DFT results

| compound | space group | system | method | remark | result |
|---|---|---|---|---|---|
| Ag2CuPSe4 | I-4 | - | r2SCAN | - | formation energy -0.17 eV per atom |
| (11-21) Ti6Si2P surface | P-62m | terminated by 2 Si, with 2 Ti beneath | r2SCAN | - | work function 4.42 eV |
| Ag2Al2TeSe3 | C2 | selenium antisite on the aluminum site (Se_Al) | r2SCAN+rVV10 with HSE06 band edges | further charges may be stable | transition level above valence band (+1/0) 0.60 eV; transition level below conduction band (+1/0) 1.59 eV; transition level above valence band (0/-1) 0.95 eV; transition level below conduction band (0/-1) 1.25 eV; transition level above valence band (-1/-3) 2.00 eV; transition level below conduction band (-1/-3) 0.19 eV |
| Ag2Ga2SeS3 | C2 | Se vacancy | r2SCAN with HSE06 band edges | - | emission width at 300 K (hole capture at charge -1) 0.27 eV |
| (110) nickel digermanide surface | Cmce | Ge-terminated, with Ni beneath | r2SCAN | - | tensile surface stress averaged over directions 2.3 N/m |
| KNiGa2(PO4)3·2H2O | C2/c | (20-1) surface, ending in O over O, O and O | r2SCAN+U | - | moment within spheres of topmost atoms (Ni) 1.69 μB |
| W2.5Ta2.5Si3 | I4/mcm | random-alloy phase | r2SCAN | - | formation energy -0.40 eV per atom |
| Ga3Al2P3S3 | Pmm2 | Si on Ga's site, site 1a at 0 0 0, in the growth that favours it most | r2SCAN with HSE06 band edges | further charges may be stable | formation energy with Fermi level in mid gap 0.30 eV |
| Y4N2S3 | Pnnm | magnesium incorporated on the yttrium sublattice (Mg_Y), at (x, y, z) = (0.21, 0.44, 0), Wyckoff 4g | r2SCAN with HSE06 band edges | further charges may be stable | zero phonon line (electron capture at charge 0) 1.37 eV; relaxation energy (electron capture at charge 0) 0.64 eV; mean phonon energy (electron capture at charge 0) 45 meV; lower bound on the Huang Rhys factor (electron capture at charge 0) 14.1; classical barrier to nonradiative capture (electron capture at charge 0) 0.21 eV; emission peak if radiative (electron capture at charge 0) 0.73 eV |
| niobium monophosphide | I41md | single tin impurity atom | r2SCAN | it replaces P | heat of solution at saturation 2.01 eV; change of volume 10.6 Å³ per solute atom |
| (010) AgZnNiF6 surface | C2/c | Zn-terminated, with 2 F and NiF2 beneath | r2SCAN+U | - | moment within spheres of topmost atoms (Ni) 1.72 μB; moment within spheres of topmost atoms (Ag) 0.53 μB |
| K3Mn2O8 | R-3m | - | r2SCAN | - | site moments (Mn) 0.42 μB |